We ran PBEsol0 on Gd substituting for In (GdIn) in delafossite copper indium oxide (R3̄m) (on 1 of 7 sublattice sites) and found that its theoretical largest gap near E_F is 2.638 eV, its theoretical energy gap between occupied and unoccupied states is 2.638 eV, its net spin magnetisation per cell is 7 μ_B and its largest on-site spin moment is 6.924 μ_B.